## Al2TeS2 [Cc], P on S's site
the study of a defect (r2SCAN+rVV10, against HSE06's band edges) results
defect formation energy for a midgap Fermi level, minimized over the allowed atomic chemical potentials: -0.11 eV

## CsCu3S2 [P-3m1], interstitial H
the study of a defect (r2SCAN+rVV10, against HSE06's band edges) results
defect formation energy for a midgap Fermi level, minimized over the allowed atomic chemical potentials: 1.56 eV
E_f(H_i⁺, E_F = E_VBM): 1.03 eV

## AgPo2I [No. 14], H in an interstitial position
the study of a defect (r2SCAN+rVV10, against HSE06's band edges) results
defect formation energy for a midgap Fermi level, minimized over the allowed atomic chemical potentials: 1.90 eV

## PbCuBr3 [Cmcm], interstitial H
the study of a defect (r2SCAN+rVV10, against HSE06's band edges) results
defect formation energy for a midgap Fermi level, minimized over the allowed atomic chemical potentials: 1.66 eV

## Y2HgO4 [No. 164], Ca incorporated on the Y sublattice
the study of a defect (r2SCAN, against HSE06's band edges, with one trapped carrier's self-interaction removed) results
defect formation energy for a midgap Fermi level, minimized over the allowed atomic chemical potentials: 1.13 eV

## cadmium(II) bromide [No. 166], H in an interstitial position
the study of a defect (r2SCAN+rVV10, against HSE06's band edges) results
defect formation energy for a midgap Fermi level, minimized over the allowed atomic chemical potentials: 1.56 eV

## BaSrScAlPo5 [Cmc21], interstitial H
the study of a defect (r2SCAN+rVV10, against HSE06's band edges) results
defect formation energy for a midgap Fermi level, minimized over the allowed atomic chemical potentials: 1.70 eV
E_f(H_i⁺, E_F = E_VBM): 1.21 eV

## SnTa2O6 [C2/c], interstitial H
the study of a defect (r2SCAN, against HSE06's band edges) results
defect formation energy for a midgap Fermi level, minimized over the allowed atomic chemical potentials: 1.17 eV